Within PBEsol, the (0001) surface of ThB2C in R-3m is found to have an electron work function of 2.79 eV.